Simulation summary

According to HSE06, Ga2SrSi2O8 in Pnma, orthorhombic (carriers: electrons) has an effective mass m* of electrons along the axis of smallest mass from the HSE06 hybrid functional of 0.46 m0, a HSE06 conduction-band effective mass in the heavy-mass direction of 0.48 m0, an assured HSE06 electron DOS effective mass of 0.46 m0, a HSE06 conduction-band complexity factor of 1, an assured Fermi surface complexity factor for electrons from HSE06 of 1 and a smallest HSE06 direct gap between the first and second conduction bands near the band edge of 1.76 eV.